Computed values

Q: What does r2SCAN on HSE06 geometries give for the complex formed by substitutional C on the N site and substitutional Be on the B site in h-BN (at the measured lattice, charge 0, spin 1, about C2v symmetry, nucleus: B with 3 N at 1.42 to 1.47 Å, 4.02 Å from the atom with the most spin, mean of 2 alike) (remark: the ground state is unsure; in a test radical the isotropic part was over 25% off the all-electron value)?
A: The isotropic hyperfine parameter a for ¹¹B is 3.82 MHz and the axial part b of the boron-11 hyperfine tensor (where A∥ = a + 2b) is 1.02 MHz.

Q: What does DD-PBE0 on HSE06 geometries give for the complex formed by substitutional Ge on the Si site and substitutional B on the C site in 4H-SiC (P6$_{3}$mc) (4H polytype, charge +1, spin 1, on the hexagonal site of Si and the quasi-cubic site of C, about C1 symmetry, nucleus: B with 3 Si at 1.93 to 2.00 Å and 1 Ge at 2.04 Å, part of the defect and with the most spin) (remark: the ground state is unsure)?
A: The isotropic hyperfine parameter a for ¹¹B is 7.53 MHz, the axial part b of the boron-11 hyperfine tensor (where A∥ = a + 2b) is -9.11 MHz, the C$_{Q}$(¹¹B) is -1.84 MHz and the Voronoi spin population of the atom is 0.501 electrons.

Q: What does r2SCAN on HSE06 geometries give for the complex formed by substitutional Ca on the Al site and substitutional B on the Al site in AlN (charge +1, spin 1, about C1 symmetry, nucleus: B with 3 N at 1.45 to 1.54 Å, part of the defect, 2.82 Å from the atom with the most spin) (remark: in a test radical the isotropic part was over 25% off the all-electron value)?
A: The isotropic hyperfine parameter a for ¹¹B is 0.21 MHz and the axial part b of the boron-11 hyperfine tensor (where A∥ = a + 2b) is 0.28 MHz.